Calculations on the band of the Si-O stretch of O bonded to Mo and Si (mixed with the Mo-O stretch of O bonded to Mo and Si; one mode per cell) at the reacting site after the step O-MoCl4* + BEt3 → O-MoEtCl3* + BEt2Cl (earlier: MoCl5 binds at O-H and loses Cl as HCl) on α-cristobalite SiO2(101) with 4.9 single silanols per nm² (1.6 nm² cell) with r²SCAN+rVV10 (remark: not checked against measurements; the product may have lower forms) yield an IR intensity per cell with the field normal to the surface of 520 km/mol.